Calculated properties

Crystal, Space group, System, Theory, Calculated band gap [eV]
Cd3ZnS3Te, Cm, -, PBEsol, 0.23
TiIrZnGa, F-43m, "(110)-oriented surface, 6.5 Å thick", HISS+SOC, 0.00